First-principles data

MgRh₂Zn₃Si₂ [#156]
functional: r2SCAN meta-GGA
shear modulus: 69.0 GPa
modulus of elasticity: 177 GPa
ν: 0.28
mass density: 6.73 g cm⁻³
bulk modulus −V(∂P/∂V): 130 GPa
universal anisotropy index (5G_V/G_R + K_V/K_R − 6): 0.37

CrTi₃Se₆ [#148]
functional: r2SCAN meta-GGA
shear modulus: 42.4 GPa
modulus of elasticity: 101 GPa
ν: 0.19
mass density: 5.41 g cm⁻³
bulk modulus −V(∂P/∂V): 52.4 GPa
universal anisotropy index (5G_V/G_R + K_V/K_R − 6): 0.24

Sr₂SnS₄ [#62]
functional: r2SCAN+rVV10
shear modulus: 13.5 GPa
modulus of elasticity: 36.3 GPa
ν: 0.34
mass density: 3.33 g cm⁻³
bulk modulus −V(∂P/∂V): 36.9 GPa
universal anisotropy index (5G_V/G_R + K_V/K_R − 6): 0.56
experiment: Sr2SnS4 (orthorhombic): density 3.66 g/cm³ (alternative orthorhombic cell, X-ray density)

SrIrAuGa₂ [#129]
functional: r2SCAN meta-GGA
shear modulus: 21.1 GPa
modulus of elasticity: 59.1 GPa
ν: 0.40
mass density: 10.1 g cm⁻³
bulk modulus −V(∂P/∂V): 98.4 GPa
universal anisotropy index (5G_V/G_R + K_V/K_R − 6): 1.9

Y3RhSe2 [Immm]
functional: r2SCAN meta-GGA
shear modulus: 38.6 GPa
modulus of elasticity: 99.1 GPa
ν: 0.28
mass density: 6.03 g cm⁻³
bulk modulus −V(∂P/∂V): 76.0 GPa
universal anisotropy index (5G_V/G_R + K_V/K_R − 6): 0.29

KWO(P₂O₇) [#14]
functional: r2SCAN+U
shear modulus: 23.2 GPa
modulus of elasticity: 58.2 GPa
ν: 0.25
mass density: 3.95 g cm⁻³
bulk modulus −V(∂P/∂V): 37.4 GPa
universal anisotropy index (5G_V/G_R + K_V/K_R − 6): 0.80

TaPt₆Zn [#123]
functional: r2SCAN meta-GGA
shear modulus: 97.0 GPa
modulus of elasticity: 258 GPa
ν: 0.33
mass density: 19.4 g cm⁻³
bulk modulus −V(∂P/∂V): 254 GPa
universal anisotropy index (5G_V/G_R + K_V/K_R − 6): 0.33

Li₂BaP₂O₇ [#15]
functional: r2SCAN meta-GGA
shear modulus: 37.5 GPa
modulus of elasticity: 93.5 GPa
ν: 0.25
mass density: 3.62 g cm⁻³
bulk modulus −V(∂P/∂V): 61.3 GPa
universal anisotropy index (5G_V/G_R + K_V/K_R − 6): 0.14

Sc8CTe4S3 [R-3m]
functional: r2SCAN meta-GGA
shear modulus: 59.0 GPa
modulus of elasticity: 144 GPa
ν: 0.22
mass density: 4.92 g cm⁻³
bulk modulus −V(∂P/∂V): 86.7 GPa
universal anisotropy index (5G_V/G_R + K_V/K_R − 6): 0.19

NiGeIrO₆ [#163]
functional: r2SCAN+U
shear modulus: 84.8 GPa
modulus of elasticity: 216 GPa
ν: 0.28
mass density: 7.52 g cm⁻³
bulk modulus −V(∂P/∂V): 150 GPa
universal anisotropy index (5G_V/G_R + K_V/K_R − 6): 0.47

InTa₃O₉ [#11]
functional: r2SCAN meta-GGA
shear modulus: 60.8 GPa
modulus of elasticity: 157 GPa
ν: 0.29
mass density: 8.49 g cm⁻³
bulk modulus −V(∂P/∂V): 122 GPa
universal anisotropy index (5G_V/G_R + K_V/K_R − 6): 4.9

Mg₅NiO₆ [#12]
functional: r2SCAN+U
shear modulus: 131 GPa
modulus of elasticity: 314 GPa
ν: 0.20
mass density: 4.13 g cm⁻³
bulk modulus −V(∂P/∂V): 174 GPa
universal anisotropy index (5G_V/G_R + K_V/K_R − 6): 0.07